compound, symmetry, system, functional, remark, mean density of states in a window of roughly ±0.4 eV centred on E_F [states/eV per atom]
PtRh3, I4/mmm, -, LDA, -, 1.533
CoRuSc4, I422, -, PBEsol, -, 1.022
WZrSe4, Cm, -, GFN1-xTB (tight binding), doubtful: it relaxed to a cell whose proportions differ from the given one's by over 8%, 0.559
AuSF, C2/m, -, r2SCAN+D3(BJ), -, 0.494
D022 NbAl3, I4/mmm, -, r2SCAN+SOC, -, 0.162
ordered CaAlGaSn0.5Ge0.5, Cmm2, periodic 2/2 multilayer, r²SCAN, -, 0.401
4Hb-TaS2, P63/mmc, -, r2SCAN+D3(BJ), -, 0.506
AlNiCoZrY, Pmm2, periodic 2/2 multilayer, LDA, -, 0.971